DFT results

MACE-MPA-0 (machine-learned potential) gives MoCu4 [I4/m] a formation enthalpy of 0.3 eV atom⁻¹.
HSE06+D3(BJ) predicts that C6H8N3O5Re [P-1] has a formation enthalpy of -0.6 eV atom⁻¹.
DFT (LDA) predicts that C4Br4S3 [P-1] ((010) biaxial strain, ε = +0.75%) has a conduction-band effective mass of 1.73 m₀.
DFT (PBEsol) predicts that ordered Sn0.1Si0.4Ge0.5 [Imm2] (shear strain of +2.25% between the [100] and [001] directions) has a calculated Eg (direct) of 0.191 eV.
DFT (r2SCAN) gives HfSiO4 [I41/amd] (+0.5% uniaxial strain along [001]) (remark: doubtful: two programs disagree under PBEsol) an orientationally averaged effective hole mass (harmonic average) of 2.226 m₀.
hybrid DFT (HSE06) predicts that Ta4IrCd3 [Pmmm] has a calculated bandgap energy of 0.0 eV.
EAM (force field) predicts that ZrAu3 [Pmmn] ((010) biaxial strain, ε = +1.5%) (remark: doubtful: it relaxed to a cell whose proportions differ from the given one's by over 8%) has a strain energy Es of 3.641 meV/atom and an average in-plane stress (σxx + σyy)/2 (tensile > 0) of 2.082 GPa.
DFT (r2SCAN) gives ordered MgYRh2Sn0.5Si1.5 [P-1] (P-1 atomic arrangement with 42% mixed pairs) an average volume per atom of 18 Å³ per atom.